Formula  System  Method  Remark  Initial-state O 1s core-level binding energy shift relative to the O average in the defect-free film [eV]  O 1s binding energy shift in the initial-state approximation, relative to the same atom without the defect [eV]
amorphous InGaZnO4 of low density (4.75 g/cm³)  O atom (bonded to 1 In and 2 Zn; 3.89 Å from the defect) at an O vacancy (charge +2; the missing O was bonded to 1 In, 1 Ga and 1 Zn; nearest metals Zn at 2.0 Å, In at 2.3 Å, Ga at 2.9 Å, Zn at 3.2 Å and Ga at 3.3 Å)  DFT (r2SCAN)  not checked against measurements; a learned potential made the glass; without the cell's charged background, about 0.2 eV higher per unit of positive charge; with the core hole its sign may differ  -0.24  0.13